With MACE-MPA-0 (machine-learned potential), we obtain for Mo2 Sb3 (space group R-3c, #167) a K_0 of 97 GPa. With r2SCAN, we obtain for Au1 Ba1 Mg1 Si2 (space group I-4m2, #119) a K_0 of 69 GPa. Calculations on Ca3 La1 Te4 (space group Cmmm, #65) with PET-OMAD-S (machine-learned potential) yield a K_0 of 42 GPa. Calculations on Zr2ZnAl (space group P4/mmm) with PBEsol yield a K_0 of 111 GPa. With PBEsol, we obtain for F6 Mn1 Sn1 (space group P-1, #2) a K_0 of 13 GPa. With SevenNet-0 (machine-learned potential), we obtain for HfNF (space group R-3m) a K_0 of 187 GPa. With HSE06, we obtain for C2 In1 Mo3 (space group P6_3/mmc, #194) a K_0 of 219 GPa. With PET-OMat-S (machine-learned potential), we obtain for Cr3 Mg1 Te8 V1 (space group R3m, #160) a K_0 of 34 GPa. Calculations on Co1 Fe14 Ga1 (space group Cmmm, #65) with PET-OMat-S (machine-learned potential) yield a K_0 of 142 GPa. With PET-OMat-S (machine-learned potential), we obtain for C54 RuAl2 a K_0 of 164 GPa. With PBEsol, we obtain for ordered Mn8Sn0.5Ge0.5 (space group C2/m, #12) a K_0 of 258 GPa. With r2SCAN, we obtain for Ba5CuZn4 (space group P4/mmm) a K_0 of 23 GPa. With PBEsol, we obtain for Cr4 Ta1 W4 (space group I4/mmm, #139) a K_0 of 286 GPa. With MACE-MPA-0 (machine-learned potential), we obtain for Ag1 O6 Sc1 Sr2 (space group Fm-3m, #225) a K_0 of 117 GPa. Calculations on Ag2HgSiS3Te (space group Cm) with PET-OMAD-S (machine-learned potential) yield a K_0 of 50 GPa. With PBEsol, we obtain for C2 Ge2 Ti1 W3 (space group P3m1, #156) (cell parameters taken from Nb3TiC2Ge2) a K_0 of 167 GPa.